Simulation summary

compound  system  theory  remark  C_Q(¹⁷O) [MHz]
underdense amorphous InGaZnO4 of density 5.24 g/cm³  O atom (bonded to 1 Ga and 2 Zn; 3.40 Å from the defect) at interstitial H (charge -1; as H on metal; nearest metals Zn at 1.7 Å, Zn at 1.8 Å, Ga at 3.3 Å, In at 3.5 Å and In at 3.6 Å)  HSE06 on r2SCAN geometries  such values missed their lab check; a learned potential made the glass; usually not the lowest form at this charge; includes a lasting rearrangement of the glass  4.43